DFT results

| compound | case | method | remark | ω_max(Γ) [cm⁻¹] |
|---|---|---|---|---|
| GaInS2 | 2D sheet, +2% biaxial strain in its plane | PET-MAD-S 1.6 (machine-learned potential) | without LO-TO splitting | 317 |